Computed values

[SevenNet-0 (machine-learned potential)] Ti4ZnC2S (P-6m2): lowest q = 0 optical phonon frequency ν_opt (minus sign if imaginary) = 77.66 cm-1